Computed values

amorphous indium gallium zinc oxide with an atomic ratio of In:Ga:Zn = 2:1:1, Ga atom (bonded to 6 O; 3.79 Å from the defect) at interstitial H (charge +1; as a hydroxyl; nearest metals Zn at 2.2 Å, Ga at 2.4 Å, Zn at 2.4 Å, In at 2.6 Å and In at 2.8 Å) by DFT (r2SCAN) (remark: not checked against measurements; a learned potential made the glass; without the cell's charged background, about 0.2 eV higher per unit of positive charge; with the core hole its sign may differ) → initial-state ΔBE(Ga 1s) vs. the Ga mean in the defect-free film 0.04 eV, initial-state Ga 1s core-level binding energy shift relative to the same atom in the defect-free structure 0.05 eV
a-SiO2 (4.1 Si-CH3/nm²), reaction Hf(MeCp)2Me(OMe) → Hf(MeCp)2(OMe)* + Me* (opening one of the surface's Si-O bonds; Hf(MeCp)2Me(OMe) = methoxo(methyl)bis(methylcyclopentadienyl)hafnium), 1.45 nm² of surface per supercell by r2SCAN+rVV10 (remark: this method missed its lab check on barriers; a lower path may exist; may include the release of crowding strain; one patch of a glass that a learned potential made; the slab may have a lower form) → activation barrier relative to the adsorbed state 2.02 eV, ETS relative to the separated reactants 1.29 eV
aqueous-phase hydrolysis of the Ge-Si linkage by water in the Ge(OH)3-SiH3 cluster representing SiGe, microsolvated by 3 additional waters, in pure water, associative channel by ωB97M-V/SMD//B3LYP-D4 (remark: this method missed its lab check; ωB97M-V's barriers for Ge and SiGe are far above those from measured etch rates) → effective activation Gibbs energy at 25 °C (maximum rise above the lowest preceding minimum, reactants included) 171.9 kJ/mol, base-10 logarithm of the per-bond Eyring rate (s⁻¹) in neat water at 25 °C -17.3
gas-phase dissociative ionization e⁻ + MgH(NMe2) → Mg(NMe2) + H⁺ + 2 e⁻ by ωB97M-V//ωB97X-D3(BJ) (remark: not checked against measurements) → thermodynamic threshold energy at 0 K 16.53 eV
amorphous In-Ga mixed oxide with a molar In-to-Ga ratio of 1:1, O atom (bonded to 3 In and 1 Ga; 3.60 Å from the defect) at interstitial H (charge +1; as a hydroxyl; nearest metals In at 2.6 Å, In at 2.7 Å, In at 2.7 Å, In at 3.0 Å and Ga at 3.0 Å) by LAK on r2SCAN geometries (remark: such values missed their lab check; a learned potential made the glass; includes a lasting rearrangement of the glass) → ¹⁷O quadrupolar coupling constant C_Q -3.09 MHz
diffusion of the Ni vacancy along the Σ9 (221)[1-10] symmetric tilt grain boundary in CsCl-type NiAl by RPBE (remark: not checked against measurements) → segregation energy referenced to the identical defect in bulk NiAl (negative values favor segregation) -0.13 eV
amorphous SiO_x (x = 1.75) in a supercell of composition Si40O70, one H2 molecule, at rest in the lowest-energy site of one cell, centered 3.04 Å from the nearest atom of the pristine glass, shortest contact H–O 2.78 Å by r2SCAN+rVV10 (remark: the glass is a bond-switching model) → net charge of the molecule from Bader analysis 0.00 e, separation of the bonded atoms in the molecule 0.746 Å, maximum displacement magnitude among the glass matrix atoms 0.03 Å, distortion energy of the glass matrix 0.00 eV
AlF3 bulk phase (space group R-3c), etch reaction AlF3(s) + NH3(g) → AlF3(NH3)(g) by HSE06-D3(BJ)//r2SCAN+rVV10 (remark: only r2SCAN+rVV10 has a lab check's verdict) → overall energy of reaction per atom etched 1.32 eV
amorphous TiO2 with 4.1 OH per nm², reaction O-H* + Hf(NMe2)4 → O-Hf(NMe2)3* + HNMe2 (Hf(NMe2)4 = tetrakis(dimethylamido)hafnium) at a full inhibitor layer of ethanol (bound by EtOH + OH* → C2H5O* + H2O; 4.1 per nm²), less one molecule per cell,, 1.46 nm² cell by r2SCAN+rVV10 (remark: one patch of a glass that a learned potential made) → Bader charge of the reacting H atom at the transition state 0.62 e, Bader charge of the reacting Hf atom at the transition state 2.52 e, Bader charge of the reacting N atom at the transition state -1.25 e
aqueous conversion of [Zn(NO2)(H2O)4]⁺ (distorted octahedral, singlet, ligand bound by 2 O) to [Zn(NO2)(H2O)5]⁺ (octahedral, singlet, ligand bound by 1 N), balanced by liquid water; ligand, in any protonation state: nitrite by ωB97M-V/SMD//B3LYP-D4 with no outer waters (remark: not checked against measurements) → standard Gibbs free energy change at 25 °C 17.2 kJ/mol
polar orthorhombic (Pca21) HfO2 with Sr on 6.25% of the cation sites and compensating vacancies on 3.12% of the O sites, with the dopants filling adjacent cation planes in turn, normal to the polar phase's b axis, stress-free, Hf30Sr2O62 cell, uniform polarization reversal with the polar and spacer layers swapping roles by r2SCAN+rVV10 → mean anion travel with respect to the cation sublattice 0.491 Å, average effective charge carried by an anion during switching -1.94 e
Si–O bond cleavage by aqueous H2PO4⁻ in the low-k organosilicate cluster model Si(OSiH3)2(CH3)-OSiH3, microsolvated by 3 extra waters, 1 mol/L etchant, associative route by LC-ωPBE-D3(BJ)/SMD//B3LYP-D4 (remark: this method missed its lab check; the change with temperature is unreliable) → decadic logarithm of the Eyring–Polanyi rate per bond in s⁻¹ at 80 °C with etchant at 1 mol dm⁻³ 0.1, decadic logarithm of the Eyring–Polanyi rate per bond in s⁻¹ at 160 °C with etchant at 1 mol dm⁻³ 0.5
gaseous IrCl2Br2⁻, anion of: dibromodichloroiridium by ωB97M-V//ωB97X-D3(BJ) → lowest-energy spin multiplicity 3
HfCo2Si2 (space group I4/mmm, No. 139) by RPBE + Boltzmann transport (remark: the same calculation in r2SCAN missed its lab check) → electron-phonon resistivity at 673 K along [100] 53.1 uOhm cm, phonon-limited electrical resistivity along c at 673 K 21.4 uOhm cm, phonon-limited electrical resistivity at 673 K, averaged over directions 35.5 uOhm cm
Al2O3 on In3GaZn2O8 (both amorphous), Ga atom (bonded to 3 O at 1.83 to 1.86 Å and 1 In at 2.71 Å; 1.8 Å from the defect's centre; 1.1 Å into the amorphous In3GaZn2O8 from the interface) at an O vacancy (charge 0; 0.1 Å into the amorphous In3GaZn2O8 from the interface) in a stack by hybrid DFT (HSE06) (remark: one small model of the interface; not converged with the cell's size) → IAO-derived net atomic charge q(Ga) in the ground state 0.82 e
monoclinic HfO2 (space group P2_1/c, No. 14), Fe incorporated on the Hf sublattice (FeHf), charge -2, spin 2, about C1 symmetry, nucleus: O with 3 Hf at 2.08 to 2.19 Å and 1 Fe at 2.31 Å, 2.31 Å from the atom with the most spin by PBEsol on HSE06 geometries → ¹⁷O hyperfine coupling (Axx + Ayy + Azz)/3 -7.32 MHz, anisotropic ¹⁷O hyperfine coupling constant b (A∥ = a + 2b) -2.05 MHz, ¹⁷O quadrupolar coupling constant CQ 0.50 MHz, Voronoi atomic spin population ρ 0.040 electrons